First-principles data

| crystal | space group | functional | remark | result |
|---|---|---|---|---|
| hexagonal ZrSeTe | P-6m2 | GGA-PBE | doubtful | density of states within about 0.2 eV of the Fermi level 0.395 states/eV per atom |
| monoclinic ordered YSc1.5In0.5N3 | Cm | PET-OMat-S (machine-learned potential) | - | formation energy -1.49 eV/atom |